Calculated properties

Sn2O3 in C2/m, holes by r2SCAN + spin-orbit coupling → Seebeck coefficient α for a doping density of 1e+18/cm³ at 900 K 744 uV/K, Seebeck coefficient α for a doping density of 1e+19/cm³ at 900 K 546 uV/K, Seebeck coefficient α for a doping density of 1e+20/cm³ at 900 K 348 uV/K, Seebeck coefficient α for a doping density of 1e+21/cm³ at 900 K 152 uV/K
rhombohedral tristrontium dibismuthide (Sr3Bi2) in R-3, #148, holes in the valence band by HSE06 + spin-orbit coupling → Seebeck coefficient α for a doping density of 1e+18/cm³ at 900 K 94 uV/K, Seebeck coefficient α for a doping density of 1e+19/cm³ at 900 K 159 uV/K, Seebeck coefficient α for a doping density of 1e+20/cm³ at 900 K 125 uV/K
CaBPO5 in P3121, electrons by HSE06 + spin-orbit coupling → Seebeck coefficient α for a doping density of 1e+18/cm³ at 900 K -550 uV/K, Seebeck coefficient α for a doping density of 1e+19/cm³ at 900 K -353 uV/K, Seebeck coefficient α for a doping density of 1e+20/cm³ at 900 K -169 uV/K
monoclinic CuCdAlTe3 (copper cadmium aluminum telluride) in Cm, #8, holes in the valence band by r2SCAN + spin-orbit coupling (remark: The undoped crystal's own electrons and holes change the coefficient by 10 μV/K or more up to 10¹⁸ per cm³ at 900 K, and the second set's often at heavier doping and lower temperature too. Those values hang on the gap, and on giving electrons and holes the same relaxation time. r2SCAN usually makes a gap too narrow. HSE06 gives these bands a gap of 1.36 eV) → Seebeck coefficient α for a doping density of 1e+18/cm³ at 900 K 581 uV/K, Seebeck coefficient α for a doping density of 1e+19/cm³ at 900 K 428 uV/K, Seebeck coefficient α for a doping density of 1e+20/cm³ at 900 K 240 uV/K, Seebeck coefficient α for a doping density of 1e+21/cm³ at 900 K 88 uV/K
CaSc2O4 in Fd-3m, electrons by r2SCAN + spin-orbit coupling → Seebeck coefficient α for a doping density of 1e+18/cm³ at 900 K -687 uV/K, Seebeck coefficient α for a doping density of 1e+19/cm³ at 900 K -489 uV/K, Seebeck coefficient α for a doping density of 1e+20/cm³ at 900 K -294 uV/K, Seebeck coefficient α for a doping density of 1e+21/cm³ at 900 K -122 uV/K
alpha-magnesium dichloride in R-3m, #166, conduction electrons by HSE06 + spin-orbit coupling → Seebeck coefficient α for a doping density of 1e+18/cm³ at 900 K -510 uV/K, Seebeck coefficient α for a doping density of 1e+19/cm³ at 900 K -315 uV/K, Seebeck coefficient α for a doping density of 1e+20/cm³ at 900 K -137 uV/K
Cu3NbTe3S in R3m, electrons by HSE06 + spin-orbit coupling → Seebeck coefficient α for a doping density of 1e+18/cm³ at 900 K -733 uV/K, Seebeck coefficient α for a doping density of 1e+19/cm³ at 900 K -538 uV/K, Seebeck coefficient α for a doping density of 1e+20/cm³ at 900 K -340 uV/K, Seebeck coefficient α for a doping density of 1e+21/cm³ at 900 K -150 uV/K
defect chalcopyrite ZnGa2Se4 in I-4, holes by r2SCAN + spin-orbit coupling → Seebeck coefficient α for a doping density of 1e+18/cm³ at 900 K 714 uV/K, Seebeck coefficient α for a doping density of 1e+19/cm³ at 900 K 516 uV/K, Seebeck coefficient α for a doping density of 1e+20/cm³ at 900 K 322 uV/K, Seebeck coefficient α for a doping density of 1e+21/cm³ at 900 K 152 uV/K
tetragonal aluminium arsenate (AlAsO4) in I-4, #82, conduction electrons by r2SCAN + spin-orbit coupling → Seebeck coefficient α for a doping density of 1e+18/cm³ at 900 K -562 uV/K, Seebeck coefficient α for a doping density of 1e+19/cm³ at 900 K -365 uV/K, Seebeck coefficient α for a doping density of 1e+20/cm³ at 900 K -179 uV/K
CuCdGaS3 in Cm, electrons by r2SCAN + spin-orbit coupling (remark: The undoped crystal's own electrons and holes change the coefficient by 10 μV/K or more up to 10¹⁸ per cm³ at 900 K, and the second set's often at heavier doping and lower temperature too. Those values hang on the gap, and on giving electrons and holes the same relaxation time. r2SCAN usually makes a gap too narrow. HSE06 gives these bands a gap of 1.42 eV) → Seebeck coefficient α for a doping density of 1e+18/cm³ at 900 K -244 uV/K, Seebeck coefficient α for a doping density of 1e+19/cm³ at 900 K -213 uV/K, Seebeck coefficient α for a doping density of 1e+20/cm³ at 900 K -87 uV/K
tetragonal KAlTe2 (potassium aluminum telluride) in I4/mcm, #140, holes in the valence band by r2SCAN + spin-orbit coupling → Seebeck coefficient α for a doping density of 1e+18/cm³ at 900 K 713 uV/K, Seebeck coefficient α for a doping density of 1e+19/cm³ at 900 K 515 uV/K, Seebeck coefficient α for a doping density of 1e+20/cm³ at 900 K 318 uV/K, Seebeck coefficient α for a doping density of 1e+21/cm³ at 900 K 128 uV/K
DyIrSi3 in I4mm, electrons by r2SCAN + spin-orbit coupling (remark: The undoped crystal's own electrons and holes change the coefficient by 10 μV/K or more up to 10²¹ per cm³ at 300 K, up to 10²¹ at 600 K and up to 10²¹ at 900 K, and the second set's often at heavier doping and lower temperature too. Those values, of which some even have their sign reversed, hang on the overlap, and on giving electrons and holes the same relaxation time. In the DFT code and without spin-orbit coupling, HSE06 gives these bands no gap) → Seebeck coefficient α for a doping density of 1e+18/cm³ at 900 K 5 uV/K, Seebeck coefficient α for a doping density of 1e+19/cm³ at 900 K 5 uV/K, Seebeck coefficient α for a doping density of 1e+20/cm³ at 900 K 4 uV/K, Seebeck coefficient α for a doping density of 1e+21/cm³ at 900 K 3 uV/K